Computed values

Calculations on a surface Hf atom (bonded to 6 O, and to S of the adsorbate; 1.3 Å below the adsorbate-free surface's top heavy atom) beside reacted H2S (split into SH (on Hf) and H (on O)) on bare monoclinic HfO2(-111) (coverage 0.76 per nm²) with r²SCAN+rVV10 (remark: other products may be lower) yield a shortest bond length Hf-O of 2.06 Å, a longest bond length Hf-O of 2.27 Å and a bond length Hf-S (to the adsorbate) of 2.57 Å.
Calculations on a Hf atom (in C4H12HfO4; bonded to 4 O, and to Ge of the surface) of reacted Hf(OMe)4 (inserted into a surface Ge-Si bond) on Si0.5Ge0.5(100)(2×1) surface with one hydrogen atom bonded to each end of every dimer (0.82 nm⁻² coverage) with r²SCAN+rVV10 (remark: one random arrangement of the alloy; other products may be lower) yield a shortest bond length Hf-O of 1.90 Å, a longest bond length Hf-O of 2.29 Å, a bond length Hf-Ge (to the surface) of 2.79 Å and a height above the adsorbate-free surface's top heavy atom of 2.6 Å.
With r²SCAN+rVV10, we obtain for a Hf atom (in Cl3H2Hf2O3; bonded to 2 O and 3 Cl) of the adsorbed product of the step Hf-O-H* + HfCl4 → Hf-O-HfCl3* + HCl (earlier: HfCl4 binds at O-H and loses Cl as HCl, then H2O replaces the grafted group's Cl with OH, releasing HCl (three times)) on α-cristobalite SiO2(101) with 4.9 single silanols per nm² (coverage 0.61 per nm²) (remark: the product may have lower forms) a shortest bond length Hf-O of 1.94 Å, a longest bond length Hf-O of 2.19 Å, a shortest bond length Hf-Cl of 2.32 Å, a longest bond length Hf-Cl of 2.41 Å and a height above the adsorbate-free surface's top heavy atom of 2.6 Å.